amorphous InGaZnO4 with a low mass density of 5.53 g cm⁻³, O atom (neighbours Ga at 1.87 Å (which has 5 O), In at 2.06 Å (5 O), In at 2.22 Å (5 O); 2.8 Å from the defect) at an O vacancy holding two H (charge 0; as two H on metals; the missing O was bonded to 1 In and 2 Ga; nearest metals Ga at 1.6 Å, In at 2.2 Å, Ga at 2.5 Å, Zn at 2.9 Å and Ga at 3.6 Å) | r2SCAN (remark: not checked against measurements; a learned potential made the glass; with the core hole its sign may differ) | O 1s XPS binding energy shift (initial-state approximation) referenced to the mean of all O sites in the defect-free film -0.52 eV | initial-state O 1s core-level shift (CLS) from the same atom's binding energy in the pristine structure -0.87 eV
porous low-k organosilicate glass (SiCOH) with two methyl groups per three Si atoms (simulated as Si27C18O45H54), one CO molecule, at one cell's bottleneck, centred 3.24 Å from the nearest atom of the undisturbed glass, closest contact C to H 2.95 Å | r2SCAN on r2SCAN+rVV10 geometries (remark: not checked against measurements; the glass is a bond-switching model; what the saddle joins is unconfirmed; a lower path may be missing; the top is approximate, as no saddle converged) | permeation barrier (highest point on the lowest-barrier path through the glass, relative to the free gas) -0.04 eV | migration barrier from the lowest-energy site to the highest saddle point on the most favorable path through the glass 0.05 eV
Mo(C6H6) adsorbed on Mo(321) | rev-vdW-DF2 | nearest-neighbor distance from adsorbate Mo to surface Mo 2.41 angstrom | shortest interfacial C–Mo bond, adsorbate C to surface Mo 2.19 angstrom | Mo–C bond length in the adsorbate 2.64 angstrom | longest carbon-carbon bond length in the adsorbate 1.48 angstrom
pair of neutral C and Sr atoms in vacuum, lowest electronic state found, the interaction energy over the bare nuclei's repulsion | scalar-relativistic r2SCAN (remark: not checked against measurements) | screening function of the repulsive pair potential at 0.4 Å 0.116 | screening function of the repulsive pair potential at 0.45 Å 0.0947 | screening function of the repulsive pair potential at 0.5 Å 0.0782 | screening function of the repulsive pair potential at 0.6 Å 0.0551 | screening function of the repulsive pair potential at 0.7 Å 0.0394 | screening function of the repulsive pair potential at 0.8 Å 0.0275
wurtzite AlN (space group P63mc), W on Al's site, in its lowest form at each charge | HSE06 (remark: not checked against measurements) | trace of the relaxation volume tensor for q = +3, EF at the VBM 7.0 Å3 | trace of the relaxation volume tensor for q = +3, EF at the CBM 28.0 Å3 | ∂E^f/∂ε_biax, (001) plane, tensile ε > 0, q = +3, EF = VBM 107 meV/% | dE^f/dε under [100] uniaxial tension, charge state +3, EF = EV 38 meV/%
ordered Hf0.5Zr0.5O2 (space group Cmmm), W atom occupying a Hf lattice site | HSE06 | zero-phonon line for hole capture in charge state +1 3.04 eV | reorganization energy for hole capture by the q = +1 defect 1.08 eV | average vibrational quantum for hole capture by a center of charge +1 79 meV | lower limit on the Huang–Rhys factor for hole capture by a center of charge +1 13.6 | classical hole capture barrier from the configuration coordinate diagram (initial charge +1) 0.89 eV | free-to-bound emission peak (radiative hole capture, initial q = +1) 1.96 eV
the second transition state in the aqueous cleavage of the Ge-O bond of GeF3-OGe(OH)3 (a cluster model of GeO2) by HCl, 3 further explicit waters, etchant at 1 mol/L, its parts already together, associative path; at this point: Ge-Cl forms | B3LYP-D4/C-PCM | Ge(central)–O(leaving) bond length 1.772 angstrom | magnitude of the imaginary vibrational frequency 42 cm^-1 | forming Ge–Cl bond distance 3.422 angstrom | ∠(incoming group···central atom–leaving group) 74 degrees
Ti2AlC (space group P63/mmc), H at a vacancy trap on the Ti sublattice, H next to 3 Ti, one Al atom moved from its own site to a site of Ti | r2SCAN | QTAIM atomic charge q(H) -0.64 e | hydrogen atomic volume V from Bader partitioning 8.5 Å3
reaction Al(acac)(CH3)2* → Al(CH3)2* + acac* on Rh(111), acac: acetylacetonate | r2SCAN+rVV10//rev-vdW-DF2 (remark: this method puts whole depositions too far uphill; a bond is so stretched that an adsorbate may be little more than its pieces; the slab's lower magnetic state isn't used) | ΔE_rxn (species adsorbed separately) 0.92 eV
otherwise H-covered Si(001)-2×1, reaction Ge2H5* → GeH* + GeH4(g) (elimination from an adsorbed fragment; the group's GeH3 leaves with one of its own H atoms) at the two atoms of one dimer (Ge-Ge2H5 and Ge-H), 2.36 nm² cell | r2SCAN+rVV10 (remark: the saddle covers only part of the step) | zero-point-energy correction to the energy barrier from the initial state of the path -0.06 eV
the gas-phase reaction Pd(MeCp)2 → Pd(MeCp) + MeCp | a collision-limit estimate on ωB97M(2)//PBE0-D3(BJ) (remark: not checked against measurements; a ground state's spin is unsure) | log10 of an upper bound on the high-pressure rate constant in s⁻¹ at 200 °C -8.1 | log10 of an upper bound on the high-pressure rate constant in s⁻¹ at 300 °C -3.1 | log10 of an upper bound on the high-pressure rate constant in s⁻¹ at 400 °C 0.4
copper (space group Fm-3m), open [11-2] step on the (111) surface, unreconstructed, one layer high, from the vicinal (132) surface with terraces 5.0 Å wide, for the Cu atom with 8 neighbours within 3.03 Å | PBEsol | displacement Δz from the ideal bulk site along the outward normal of the vicinal surface -0.08 angstrom | average bond length change relative to bulk -1.3 % | centroid of the occupied d-projected DOS with respect to EF -2.50 eV